Calculated properties

formula	symmetry	theory	minimum VB1–VB2 splitting over states near the VBM [eV]	absolute VBM offset between spin channels [eV]
CuFeSc2O5	P-6m2	r2SCAN+U	0.00	0.00